Simulation summary

Formula	System	Theory	Remark	Result
gaseous Mo(C6H6)(CO)3	name: (benzene)tricarbonylmolybdenum	binary-encounter-Bethe (BEB) theory on Hartree-Fock orbitals with an ωB97M-V threshold	not checked against measurements; Hartree-Fock's electronic state may differ from DFT's	peak total electron-impact ionisation cross-section 25.5 Å²; electron energy at the peak of the ionisation cross section 80 eV
α-cristobalite SiO2(101) with 4.9 single Si-OH groups per nm²	etch step (*O)2(*S)SiF + HF(g) → (*O)(*S)SiF2 + *OH (HF breaking the Si-O back bond; S in place of one of the site's O neighbours), surface unit cell of 1.63 nm²	RPBE//r2SCAN+rVV10	r2SCAN+rVV10 missed its lab check on barriers	intrinsic barrier from the adsorbed state 1.71 eV; transition-state energy relative to the separated reactants 1.29 eV; transition-state energy relative to the final state, ETS − EFS 0.89 eV
the reaction Al(N(CH3)2)3* + TiI4* → Al(N(CH3)2)3I* + TiI3* on Al-terminated γ-TiAl(110)	-	harmonic transition-state theory on optB88-vdW//rev-vdW-DF2	the same calculation in rev-vdW-DF2 missed its lab check on barriers; an adsorbed state has a lower form, perhaps behind a barrier; the program warned about an electronic state; close to its periodic image, so may depend on the cell's size; a lower minimum lies just before the saddle	log10 of the forward rate constant in s⁻¹ at 200 °C, per site at unit coverages 13.0; log10 of the forward rate constant in s⁻¹ at 300 °C, per site at unit coverages 13.1; log10 of the forward rate constant in s⁻¹ at 400 °C, per site at unit coverages 13.1
a-TiO2 with an OH site density of 4.1 sites/nm²	reaction O-[C5H13O2Si]* + MoO2Cl2 → O-MoOCl2(O[C5H13O2Si])* at a full inhibitor layer of trimethoxy(propyl)silane (bound by Si(nPr)(OMe)3 + H* → SiC5H13O2* + CH4O; 2.0 per nm²), 1.46 nm² surface unit cell	HSE06-D3(BJ)//r2SCAN+rVV10	not checked against measurements; one patch of a glass that a learned potential made	reaction energy with the products still adsorbed, referenced to the separated reactants -0.69 eV
the reaction CH3CHCH* → CH3CCH* + H* on N-terminated ε-TaN(10-11)	-	RPBE//rev-vdW-DF2	-	energy barrier for the surface reaction from the adsorbed initial state 0.29 eV
the reaction SiBr2I* → SiBr2* + I* on Si-terminated NbSi2(10-12)	-	harmonic transition-state theory on optB88-vdW//rev-vdW-DF2	the same calculation in rev-vdW-DF2 missed its lab check on barriers	log10 k_fwd (s⁻¹) at 200 °C 11.7; log10 k_fwd (s⁻¹) at 300 °C 11.9; log10 k_fwd (s⁻¹) at 400 °C 11.9; common logarithm of the rate constant of the back reaction in s⁻¹ per site, at 300 °C and unit coverages 8.7
reactant complex of the gas-phase abstraction TaH3Cp2 + H → TaH2Cp2 + H2	spin-1/2 state	ωB97M-V//ωB97X-D3(BJ)	not checked against measurements; strong spin-orbit coupling is left out	H(298 K) − ΣH(free reactants, 298 K) 1.0 kJ/mol
Σ21 (111) twist grain boundary in fcc Ir	-	PBEsol	not checked against measurements	W_sep 4.45 J m-2
Al-site S at the [1-10] symmetric tilt Σ3 (112) grain boundary in CsCl-type NiAl	Al-site substitution at the site of greatest compression, GB area per solute 0.80 nm²	r2SCAN	not checked against measurements	bulk-to-segregation-site energy difference for the solute, substitutional in bulk NiAl as reference (negative = exothermic segregation) -0.11 eV
polycrystalline C11b WSi2 interconnect line with a 1 nm nonconducting liner	trench twice as deep as wide, 295 K, diffuse walls, grain length a third of the conductor's width	LAK + a Boltzmann-Landauer line model	not checked against measurements; some of the line model's inputs missed their lab checks; the grain boundaries' resistance may depend on the cell; the grain boundaries' resistance may not be converged; another form of a grain boundary would change it	R_line per unit length at trench CD = 12 nm 26600 Ω/μm
wz-AlN with Hf and compensating vacancies on 6.25% and 2.08% of the cation lattice sites, respectively	(0001) film, +1% biaxial strain, one Al44Hf3N48 SQS	r2SCAN+rVV10	-	mean Bader charge on Al atoms 2.50 e; mean Bader charge on Hf atoms 2.35 e; mean Bader charge on N atoms -2.44 e
In-Ga-Zn oxide (amorphous, 2:1:1 metal atomic ratio)	O atom (bonded to 4 In; 3.28 Å from the defect) at interstitial H (charge +1; as a hydroxyl; nearest metals Zn at 2.5 Å, Ga at 2.5 Å, In at 2.6 Å, Ga at 2.7 Å and In at 2.8 Å)	r2SCAN	not checked against measurements; a learned potential made the glass; without the cell's charged background, about 0.2 eV higher per unit of positive charge; with the core hole its sign may differ	initial-state oxygen 1s core-electron binding energy minus its mean value in the film without defects -0.08 eV; initial-state ΔBE(O 1s) vs. the same atom without the defect 0.04 eV